DFT results

PBEsol gives the band of the bend of OH bonded to Si (the higher in wavenumber of 2 such; one mode per cell) at the reacting site after the step O-SiH2I* + H2O → O-SiH2(OH)* + HI (earlier: SiH2I2 binds at O-H and loses I as HI) on low-cristobalite SiO2(101) (single-silanol coverage: 4.9 nm⁻²) (slab model with a cell area of 1.6 nm²) (remark: such values missed their lab check in r2SCAN+rVV10; the product may have lower forms) a harmonic wavenumber of 1139 cm-1.